Calculated properties

Within r²SCAN, an In atom (bonded to 5 O; 2.76 Å from the defect) at interstitial H (charge -1; as H on metal; nearest metals In at 1.8 Å, In at 2.1 Å, In at 2.8 Å, In at 2.9 Å and In at 3.5 Å) in amorphous InGaO_x (In/Ga = 3/1) (remark: not checked against measurements; a learned potential made the glass; usually not the lowest form at this charge; without the cell's charged background, about 0.2 eV higher per unit of positive charge; with the core hole its sign may differ) is found to have an initial-state indium 1s core-electron binding energy minus its mean value in the film without defects of 0.32 eV and an initial-state In 1s core-level binding energy shift relative to the same atom in the defect-free structure of 0.05 eV.
Within RPBE//r2SCAN+rVV10, the ligand transfer Cl* + SiI(CH3)3 → I* + SiCl(CH3)3, which hands I to a top Mg atom (originally bonded to 5 Cl) on MgCl$_{2}$(10$\bar{1}$4) (surface unit cell of 1.56 nm²) (remark: not checked against measurements; includes a rearrangement after desorption) is found to have a reaction energy of the product desorption step of -0.73 eV.
strontium-doped Hf$_{0.5}$Zr$_{0.5}$O$_{2}$ in the polar Pca2_1 phase, Sr on 3.12% of cation sites with compensating V_O on 1.56% of O sites ((001) film, +1% biaxial strain, Zr$_{16}$Hf$_{15}$SrO$_{63}$ SQS cell, homogeneous polarization switching via the tetragonal phase) was studied in DFT-LDA (remark: not checked against measurements), where its polarisation switching barrier equals 53.6 meV per formula unit, its ΔE(reversed − initial), same dopant site occupancy equals 24.2 meV per formula unit and its switched charge density along c divided by two (P$_{s}$) equals 48.6 μC/cm2.
Within r2SCAN + T-matrix and Boltzmann transport, a substitutional B impurity at the P site in zincblende AlP in F$\bar{4}$3m (neutral defect with 2 unpaired electrons, concentration 1 × 10²⁰ cm⁻³) (remark: this method missed its lab check; leaves out scattering by the defect's spin or reorientation; rough, as its electronic state depends on the k-points) is found to have a κ$_{L}$ (300 K, boundary MFP 20 nm) of 11.2 W/mK, a κ$_{L}$ (300 K, boundary MFP 100 nm) of 21.7 W/mK and a κ$_{L}$ (300 K, boundary MFP 1000 nm) of 33.2 W/mK.
Within GGA-PBEsol, the band of the C-H stretch of CH bonded to two C (5 modes per cell) at the reacting site after the step O-H* + SiPh(OMe)3 → O-SiPh(OMe)2* + MeOH on hydroxylated α-Al$_{2}$O$_{3}$(0001) with a bridging OH density of 15.3 nm⁻² (1.4 nm² supercell) (remark: such values missed their lab check in r2SCAN+rVV10; the product may have lower forms) is found to have an intensity-weighted band centre (harmonic) of 3092 cm⁻¹.
The etch step (*O)Si(OH)3 + H2O(g) → *OH + Si(OH)4(g) (H2O breaking the last Si-O back bond, with a neighbouring group of the surface as the proton's relay; once the site has reacted with 1 H2O) on amorphous SiO$_{2}$ (4.1 OH/nm²) (initial d(Si–O) = 1.61, 1.62, 1.63, 1.64 Å at one Si site, 1.45 nm² supercell) was studied in transition-state theory on ωB97M-V//r2SCAN+rVV10 (remark: r2SCAN+rVV10 missed its lab check on barriers; a higher saddle may lie on the way; one patch of a glass that a learned potential made; one site of one small amorphous model; the products lie above the transition state; the surface is metastable, as it has a lower form), where its log10 of the unimolecular rate constant in s⁻¹ at 25 °C, adsorbed state to transition state equals -11.0, its log10 of the unimolecular rate constant in s⁻¹ at 250 °C, adsorbed state to transition state equals -1.2 and its log10 of the unimolecular rate constant in s⁻¹ at 600 °C, adsorbed state to transition state equals 4.0.
Within one-shot HSE06 on r2SCAN+rVV10 orbitals and geometries, an unsupported 6-cation-layer Hf$_{0.5}$Zr$_{0.5}$O$_{2}$ (101) slab cleaved from the tetragonal P42/nmc phase (indexed on a 3.6 × 3.6 × 5.2 Å cell, Hf and Zr in alternate planes, with 2 H2O taken up on each face, doped with 2 La for Hf and 1 O vacancy per 45 Å² cell, dopants in the outermost cation layer at the face with the higher vacuum level before doping) (remark: the same calculation in r2SCAN+rVV10 missed its lab check; includes a lasting rearrangement of the host; the doped film is only metastable with the dopants in the middle) is found to have a segregation energy E$_{seg}$ relative to the centre of the film (negative if favourable) of -0.529 eV per La.
a freestanding (100)-oriented film of SnO$_{2}$ in the α-PbO$_{2}$ structure (Pbcn, 3 cation layers thick) (bare slab, Miller indices for a 4.7 × 5.7 × 5.2 Å cell) was studied in one-shot HSE06 on r2SCAN+rVV10 orbitals and geometries (remark: not checked against measurements), where its γ$_{surf}$ (mean of both faces) equals 1.77 J/m2, its formation energy from the bulk rutile polymorph (P42/mnm) equals 1166.3 meV per cation and its bulk transformation energy from rutile (P42/mnm) to the polymorph from which the slab was cut equals 59.5 meV per cation.
F on O's site next to Nb on Zr's site in monoclinic ZrO2 in P21/c (in its lowest form at each charge) was studied in HSE (remark: the pair may not be bound; not checked against measurements), where its algebraically smallest eigenvalue of P$_{ij}$, the elastic dipole tensor, in the +2 charge state with E$_{F}$ at the valence-band edge (positive if the crystal expands) equals -10.4 eV, its intermediate principal value of the elastic dipole tensor (positive = expansive) for charge state +2, Fermi level at the VBM equals -1.7 eV and its maximum eigenvalue of the elastic dipole tensor P$_{ij}$ for q = +2 and E$_{F}$ = E$_{VBM}$ (positive = expansive) equals 2.2 eV.
A substitutional Bi atom complexed with a substitutional Zn atom in diamond cubic Si in Fd$\bar{3}$m (charge 0, spin 1/2, about Cs symmetry, nucleus: Bi with 3 Si at 2.61 to 2.63 Å and 1 Zn at 2.66 Å, part of the defect, 3.82 Å from the atom with the most spin) was studied in DD-PBE0 on HSE06 geometries (remark: probably depends on the cell's size; rough, as it's sensitive to the k-mesh; the isotropic part lacks core polarization), where its ²⁰⁹Bi isotropic hyperfine parameter a equals -66.7 MHz and its anisotropic ²⁰⁹Bi hyperfine constant b (A∥ = a + 2b) equals 10.7 MHz.
The reaction La-O + NH3 → La-NH2 + H-O of one molecule with one La-O bond in La$_{2}$O$_{3}$ in the amorphous state (one representative bond of length 2.34 Å between the attacked La (bound to 7 O) and the departing O (bound to 4 La, at 96°, 102° and 102° to the bond)) was studied in PBE0-D3(BJ) on r2SCAN+rVV10 geometries (remark: a learned potential made the glass; the attacked bond doesn't fully break; a higher saddle may lie on the way), where its computed Γ-point band gap of the cell at the transition state equals 5.62 eV.
Within ωB97M-V/SMD//B3LYP-D4, the aqueous cleavage of the Si-N bond of Si(OH)3-N(SiH3)2 (a cluster model of silicon nitride) by HF with H3O⁺ (3 further explicit waters, etchant at 1 mol/L, its parts already together, associative path) (remark: this method missed its lab check) is found to have a complexation free energy at 25 °C (reactant complex minus separated reactants) of 18.4 kJ mol⁻¹.
The reaction Et* → CH2=CH2* + H* (ligand's decomposition on a metal; following C2H6 → Et* + H) on pristine Ta(110) surface (surface cell area 1.23 nm²) was studied in transition-state theory on RPBE//r2SCAN+rVV10, where its log10(k/s⁻¹) at 100 °C equals 10.3, its log10(k/s⁻¹) at 200 °C equals 10.9, its log10(k/s⁻¹) at 300 °C equals 11.3 and its log10(k/s⁻¹) at 400 °C equals 11.6.
Within binary-encounter-Bethe (BEB) theory on G0W0 levels//ωB97X-D3(BJ), gaseous SiCl(SH) (name: chloro(sulfanyl)silicon) (remark: this method missed its lab check) is found to have a total electron ionization (EI) cross-section maximum of 11.3 Å².
Within r2SCAN+rVV10, a short-circuited CoSi$_{2}$(001)/Hf$_{0.5}$Zr$_{0.5}$O$_{2}$(001)/CoSi$_{2}$(001) capacitor with a ferroelectric Pca2_1 film and Si-terminated electrodes (8 cation planes thick, ordered alloy, fluorite-type CoSi2 strained to fit the film, abrupt single-domain model, polarization counted from cubic fluorite, with 1/2 O removed and 1/2 F added for each outermost cation at its top interface, polarized toward the top interface, planes counted from the interface that the polarization points away from) (remark: not checked against measurements; the electrode is strained by up to 5.1%) is found to have an average atoms-in-molecules (AIM) charge per cation in cation layer 7 of 2.67 e and an average atoms-in-molecules (AIM) charge per cation in cation layer 8 of 2.31 e.
An N atom (bonded to 2 C and Hf; one of 2 alike) of intact adsorbed Hf(NMe2)4 on clean monoclinic HfO$_{2}$(001) slab (surface coverage 0.95 nm⁻²) was studied in PBEsol ΔSCF on r2SCAN+rVV10 geometries (remark: its lab check passed, but had no case like this; the surface is metastable, as it has a lower form; partly dissociated, with a bond stretched by over 18%; includes a rearrangement of the slab), where its N 1s BE (vs. E$_{vac}$ of the adsorbate-free surface, one-point calibration to experiment) equals 402.97 eV.
Within r²SCAN, a Ga atom (with a share of the trapped electrons; neighbours O at 1.86, 1.93 and 2.12 Å; nearest metal In at 2.74 Å; 1.73 Å from the defect) at an O vacancy holding one H (charge -1; as H on metal; the missing O was bonded to 1 In and 2 Ga; nearest metals Ga at 1.7 Å, Ga at 1.9 Å, In at 2.2 Å, In at 3.2 Å and Ga at 3.5 Å) in amorphous InGaO_x (In/Ga = 1/2) (remark: a learned potential made the glass; the structure isn't a minimum in HSE06; metals trap two of the electrons, and in HSE06 such forms are almost never as stable as charge +1) is found to have a defect-induced increase in the s-electron population of the atom's sphere of 0.19.
Within HSE, an O vacancy near the interface of HfO2/SiO2 on Si(001) (model 2) (0.5 Å into the Si from interface 1, the upper (001) face of Si against SiO2, total charge 0, reaction: Si-Si + H2O → Si-OH + H-Si) (remark: one path at one site in one model; not checked against measurements) is found to have an E$_{a}$ (forward) of 1.45 eV, a back-reaction barrier, E$_{b}$,rev of 1.63 eV and a total-energy change from initial to final state of -0.18 eV.
Within r2SCAN ΔSCF, a Ta atom (bonded to 5 N at 2.18 to 2.34 Å; 1.9 Å from the defect's centre; 4.4 Å into the electrode from the electrode's other outer plane) at an N vacancy (4.4 Å into the electrode from the electrode's outer plane) in a stack of amorphous SiO2 between TaN(001) electrodes with 4.0 more O per nm² (remark: atoms' shifts narrowly missed their lab check; one small model of the interface) is found to have a ΔBE (Ta 4f, same atom, with defect minus without) of -0.70 eV.
A vacancy on the O sublattice complexed with H in an interstitial position in Cu$_{2}$O in Pn$\bar{3}$m (charge -1, C2v symmetry, atom: the defect's H, with 4 Cu as neighbours) was studied in r²SCAN, where its highest local vibrational mode (LVM) frequency with only this atom allowed to move equals 1207 cm⁻¹, its Einstein-oscillator wavenumber ν̃_E for one atom vibrating along its second-stiffest axis in an otherwise rigid lattice equals 988 cm⁻¹ and its ν̃_E (softest axis, all other atoms fixed) equals 550 cm⁻¹.
A substitutional Sn impurity at the P site in zincblende GaP (charge 0, spin 1/2, about C1 symmetry, nucleus: Sn with 4 Ga at 2.52 to 2.66 Å, part of the defect and with the most spin) was studied in HSE, where its Voronoi spin population of the atom equals 0.281 electrons, its s-projected spin magnetization within the atom's PAW sphere equals 0.001 electrons, its net p-electron spin within the atom's projector augmented-wave sphere equals 0.188 electrons and its N$_{d}$↑ − N$_{d}$↓ in the atom's PAW sphere equals 0.007 electrons.
Within optB88-vdW on rev-vdW-DF2 geometries, an ordered monolayer of the carboxylic acid C12H25NO2 (R-COOH → RCOO* + H*, R = 11-aminoundecyl, H* on a surface anion) on bare rutile TiO2(110) (remark: not checked against measurements; sensitive to the slab's thickness; a small difference, which magnifies errors; at one density or more, protons moved, so the layer isn't quite the equation's product) is found to have a ΔE per added molecule (2.61 → 3.49 molecules/nm², ΔE < 0 favorable) of -3.1 eV.
Within r²SCAN, an O atom (bonded to 2 In and 2 Zn; 2.84 Å from the defect) at an O vacancy with one H 2.2 Å away (charge -1; as H on metal; the missing O was bonded to 2 In and 1 Zn; the metals nearest to the vacant site are Zn at 1.7 Å, In at 1.7 Å, In at 1.9 Å, Zn at 3.1 Å and Zn at 3.5 Å) in amorphous InZnO_x (In/Zn = 1/1) (remark: not checked against measurements; a learned potential made the glass; it may ionize in a larger cell; metals trap two of the electrons, and in HSE06 such forms are almost never as stable as charge +1; without the cell's charged background, about 0.2 eV higher per unit of positive charge; with the core hole its sign may differ) is found to have an initial-state oxygen 1s core-electron binding energy minus its mean value in the film without defects of -0.26 eV and an initial-state O 1s core-level binding energy shift relative to the same atom in the defect-free structure of 0.03 eV.
Within PBE0-D3(BJ)/SMD//B3LYP-D4, the breaking of the Hf-O bond in a cluster model of HfO$_{2}$, Hf(OH)$_{3}$-OHf(OH)$_{3}$, on reaction with HF$_{2}$⁻ in the aqueous phase (pathway with the entering group first bound to the metal, at 1 M etchant with 4 more explicit waters) (remark: this method missed its lab check; the change with temperature is unreliable; the metal has fewer neighbors than in many solids, so may react far more easily than its film; the metal may hold too few waters; ωB97M-V's barriers on metals are below measured ones; forms with a further bridge, which can be much lower, were left out) is found to have a log10 of the Eyring rate constant per bond (s⁻¹) at 80 °C and 1 M etchant of 4.6.